Calculated properties

compound; space group; theory; G_Hill [GPa]; Young's modulus E in the Hill approximation [GPa]; C11 [GPa]; C12 [GPa]; C13 [GPa]; C33 [GPa]
PbVO₂Se; P4/mmm; PET-OMat-S (machine-learned potential); 41.54; 109.4; 196.9; 175.1; 20.04; 145.4